formula	symmetry	theory	remark	energy of mixing ΔE_mix (reference states: Ti5Si and Ti5Ge, both in space group Cmmm) [meV/atom]
ordered Ti5Si0.5Ge0.5	C2/m, #12	SCAN+rVV10	doubtful: it includes the strain energy of another functional's geometry	1.006